Simulation summary

| Compound | Symmetry | Method | CBM deformation potential E_def [eV] |
|---|---|---|---|
| Cd₅Ga₂Se₈ | I-4m2 | strained cells' levels (r²SCAN, without spin-orbit coupling) | 4.2 |
| SnSiO₃ | R-3 | strained cells' levels (r²SCAN, without spin-orbit coupling) | 4.7 |